Computed values

r²SCAN+DMFT on the frontier bands at 600 K with U = 3.9 eV and J = 0.35 eV run on cubic Ba2HfNbO6 in Fm-3m, u: 3.9, j: 0.35, bands: r2scan, kelvin: 600 finished: z component of the instantaneous local moment in frontier-band DMFT = 1 Bohr magnetons
r²SCAN+DMFT on the frontier bands at 600 K run on tetragonal strontium copper tellurate in I4/m, bands: r2scan, kelvin: 600 finished: z component of the instantaneous local moment in frontier-band DMFT = 1 Bohr magnetons
r²SCAN+DMFT on the frontier bands at 600 K run on blossite (copper pyrovanadate), bands: r2scan, kelvin: 600 finished: z component of the instantaneous local moment in frontier-band DMFT = 1 Bohr magnetons
r²SCAN+DMFT on the frontier bands at 600 K run on SrCuF5 in C2/c, bands: r2scan, kelvin: 600 finished: z component of the instantaneous local moment in frontier-band DMFT = 1.99 Bohr magnetons
r²SCAN+DMFT on the frontier bands at 600 K run on perovskite KCoF3 in Pm-3m, bands: r2scan, kelvin: 600 finished: z component of the instantaneous local moment in frontier-band DMFT = 2.99 Bohr magnetons
r²SCAN+DMFT on the frontier bands at 600 K run on TiTcO4 in I41md, bands: r2scan, kelvin: 600 finished: z component of the instantaneous local moment in frontier-band DMFT = 2.93 Bohr magnetons